First-principles data

At the r²SCAN level, SrAu3Ga5 [Cmcm] shows a colour CIELAB (L*) of 85, a colour CIELAB (a*) of 1, a colour CIELAB (b*) of 0.00 and a colour CIELAB (C*) of 1.

At the r²SCAN level, LaMgMnGe2 [I-4m2] shows a magnetisation of 0.40 T and a spin polarisation at Fermi level of -18 %.

According to r2SCAN+U, MnRh2IrO8 [Cmmm] has an elastic constant (C11) of 499 GPa, an elastic constant (C12) of 49.3 GPa, an elastic constant (C13) of 192 GPa, an elastic constant (C22) of 501 GPa, an elastic constant (C23) of 169 GPa and an elastic constant (C33) of 522 GPa.

At the r²SCAN level, LaPd2ZnAl [P4/nmm] shows a quadrupole coupling size (Zn) of 5.23 MHz, a highest NQR line (Zn) of 1.57 MHz, a field gradient Vzz (Al) of -0.53 ×10²¹ V/m², a field gradient's asymmetry (Al) of 0.00, a quadrupole coupling size (Al) of 1.88 MHz and a highest NQR line (Al) of 0.564 MHz.

At the r²SCAN level, SrCaNF [R3m] shows a volume of 17.1 Å³ per atom.

According to r²SCAN, IrPt5Zn6 [P2/m] has a reflectance (450 nm) of 51 %, a reflectance (550 nm) of 57 %, a reflectance (633 nm) of 60 % and a reflectance (650 nm) of 61 %.

According to r2SCAN+rVV10, C12H20O4 [P2_1] has an electrons per atom (filled shells, C 2p) of 2.8, a band centre from the valence band top (filled shells, C 2p) of -5.19 eV, an electrons per atom (filled shells, H 1s) of 0.7, a band centre from the valence band top (filled shells, H 1s) of -5.26 eV, an electrons per atom (filled shells, O 2p) of 4.6 and a band centre from the valence band top (filled shells, O 2p) of -4.00 eV.

According to HSE06, Rb4CuCd3F12 [I4/mmm] has a calculated band gap of 4.02 eV.